| crystal | space group | system | functional | remark | result |
|---|---|---|---|---|---|
| tetragonal Ti$_{4}$N$_{3}$ | I4/mmm, no. 139 | - | HSE06 | - | density of states within about 0.4 eV of the Fermi energy 0.397 states/eV per atom |
| tetragonal NiIr$_{2}$Fe | I-4m2, no. 119 | - | SevenNet-l3i5 (machine-learned potential) | - | stiffness matrix element C44 132.7 GPa; Poisson's ratio (Hill) 0.376; v$_{L}$ (polycrystal) 5.045 km s⁻¹; transverse elastic wave velocity in the polycrystal 2.249 km s⁻¹; Debye temperature Θ$_{D}$ from the average sound velocity 323.8 K |
| cubic TcTl$_{2}$Cl$_{6}$ | Fm-3m, no. 225 | neutral antisite Tc on the Tl sublattice (Tc$_{Tl}$), 36-atom supercell, referenced to the pure elements | WC | doubtful: it includes the strain energy of another functional's geometry | defect formation enthalpy ΔH$_{f}$ 6.88 eV |
| trigonal ordered PdSe$_{0.25}$S$_{1.75}$ | P3m1, no. 156 | - | r2SCAN+D3(BJ) | - | volume 17.7 Å^3/atom |
| Zn5S3Se2 | Imm2 | (100) surface, 7.7 Å film | HSE06 | - | CBM depth below vacuum 3.22 eV |
| orthorhombic AuPd$_{2}$La | Pmma, no. 51 | - | PBEsol | - | density of states within about 0.4 eV of the Fermi energy 0.390 states/eV per atom |
| monoclinic WTa$_{2}$S$_{5}$Se | Cm, no. 8 | sheet, 2-layer | r2SCAN-L | - | density of states within about 0.2 eV of the Fermi energy 0.577 states/eV per atom |
| orthorhombic BiScO$_{4}$ | Cmmm, no. 65 | - | HSE06 | - | computed E$_{LUMO}$ − E$_{HOMO}$ 1.933 eV |